r²SCAN run on a-InGaZnO4 at a low density of 4.75 g/cm³, Zn atom (bonded to 4 O; to 3 O without the defect; 2.33 Å from the defect) at an O vacancy holding one H (charge +1; as H on metal; the missing O was bonded to 2 Ga and 1 Zn; nearest metals Ga at 1.7 Å, Ga at 1.9 Å, Zn at 2.3 Å, Ga at 3.6 Å and In at 3.8 Å) (remark: such values missed their lab check; a learned potential made the glass) finished: QCC C_Q for Zn-67 = -31.3 MHz, quadrupole asymmetry parameter η = 0.51